Computed values

Q: What does DFT (PBE) give for a (010) slab of ordered Cd$_{0.5}$Zn$_{0.5}$Se (Cm) (8.3 Å film)?
A: The conduction band minimum below the vacuum level is 3.95 eV.